Calculated properties

crystal	symmetry	system	functional	CBM depth below vacuum [eV]
NaGeP	P63mc	(11-20) surface, 9.0 Å film	HSE06	3.17
MoSe₄Ta	Cm, monoclinic	2D sheet, 1 ML	r2SCAN+SOC	5.27